Calculated properties

| crystal | space group | case | method | result |
|---|---|---|---|---|
| Ba4Y3F17 | R-3 | - | r2SCAN | calculated electronic band gap 7.20 eV |
| ScZr3Si5Sb | Cmcm | - | r2SCAN | ρ 5.29 g/cm³; energy relative to competing phases 64 meV per atom; cohesive energy per atom 5.45 eV atom⁻¹; density of states at the Fermi level 0.36 per eV per atom |
| PbTeSe3 | R3c | - | r2SCAN+rVV10 | formation energy per atom -0.20 eV atom⁻¹ |
| Ba4GeTe2 | I-42d | neutral Te vacancy, Te-rich | r2SCAN+rVV10 | ΔEf 4.57 eV |
| Hf5In3N3 (hafnium indium nitride) | R3m | - | r2SCAN | shear modulus 85 GPa; Young's modulus (Y) 214 GPa |
| Li4BeO3 | P-1 | - | GW (G0W0@r2SCAN) | calculated electronic band gap 8.33 eV |
| Ca3GaN3 (calcium gallium nitride) | P6_3/m | - | r2SCAN | ρ 3.44 g/cm³; energy relative to competing phases -8 meV per atom; cohesive energy per atom 4.31 eV atom⁻¹ |
| Sr2TaO4Cl | Pbcm | La replacing Sr (La_{Sr}) | the study of a defect in HSE06 (with r2SCAN's lattice and size correction) | HSE06 lanthanum donor ionization energy 0.81 eV; HSE06 defect acceptor level above the VBM 5.33 eV; HSE06 trap depth of the deepest defect level, relative to the nearest band edge 0.81 eV |
| Y2Be2MnSi2O10 | P2_1/c | - | r2SCAN+U | formation energy per atom -3.31 eV atom⁻¹ |
| K3Au4Te4 (potassium gold telluride) | P6_3/mmc | - | r2SCAN | ρ 6.26 g/cm³; energy relative to competing phases 34 meV per atom; cohesive energy per atom 2.92 eV atom⁻¹; density of states at the Fermi level 0.15 per eV per atom |
| In5Bi3O (indium bismuth oxide) | I4/mcm | (100) face | r2SCAN+rVV10 | electron work function 4.23 eV |
| HfCdB | R-3m | - | r2SCAN | net magnetic moment μ 0.00 Bohr magnetons per atom |
| CaCrO4 (calcium chromium oxide) | I4_1/amd | - | HSE06 | calculated electronic band gap 3.68 eV |
| Sc2Nb3Si4 (scandium niobium silicide) | Cmcm | - | r2SCAN | formation energy per atom -0.70 eV atom⁻¹ |
| Rb15Ga(BF4)Br15 | R3m | - | derived from HSE06, and from the study of self-trapping (r2SCAN+rVV10, with the carrier's self-interaction removed), with any spin-orbit correction | calculated separation of the self-trapped hole level from the CBM (any SOC correction included in the gap) 1.80 eV |
| Sr4Bi2Se | Pbam | - | r2SCAN | ρ 5.13 g/cm³; energy relative to competing phases 85 meV per atom; cohesive energy per atom 3.43 eV atom⁻¹ |